An ultrathin sheet of monoclinic Ca2PbBr6 (#12) (1L nanosheet) was studied in rVV10, where its cleavage energy Ecl equals 0.21 J m-2. tetragonal Cu2STe (#122) was studied in PBEsol+DMFT, where its largest screened d-shell local moment in the paramagnetic phase equals 0.014 Bohr magnetons, its max. instantaneous d moment equals 0.437 Bohr magnetons and its quasiparticle mass enhancement factor m*/mb equals 1.011.